DFT results

Within LDA, orthorhombic NbNi2Al8 (Immm) (biaxial ε∥ = +3%, (100) plane) (remark: doubtful: the average over energy may be far from the value at the Fermi level itself, and can even change the other way) is found to have a density of electronic states g(E) within roughly 0.4 eV on either side of the Fermi level of 0.321 states/eV per atom.